{"formula": "4H-SiC", "sg": "P63mc", "case": "Cl on C's site next to P on C's site, 4H polytype, charge -1, spin 1/2, on the hexagonal site of C and the quasi-cubic site of C, about C1 symmetry, nucleus: Cl with 2 Si at 2.13 to 2.38 Å, part of the defect, 2.38 Å from the atom with the most spin", "xc": "r2SCAN on HSE06 geometries", "remark": "probably depends on the cell's size; the isotropic part lacks core polarization; in a test radical the isotropic part was over 25% off the all-electron value", "isotropic ³⁵Cl hyperfine coupling a [MHz]": 30.7, "axial ³⁵Cl hyperfine coupling b (A∥ = a + 2b) [MHz]": 2.52}
{"formula": "cubic Y2O3", "sg": "Ia-3", "case": "Cl on O's site, charge -1, spin 1, about C1 symmetry, nucleus: Cl with 4 Y at 2.54 to 2.75 Å and 2 O at 2.90 Å, part of the defect, 2.66 Å from the atom with the most spin", "xc": "r2SCAN on HSE06 geometries", "remark": "the isotropic part lacks core polarization; in a test radical the isotropic part was over 25% off the all-electron value", "isotropic ³⁵Cl hyperfine coupling a [MHz]": 6.55, "axial ³⁵Cl hyperfine coupling b (A∥ = a + 2b) [MHz]": 0.39}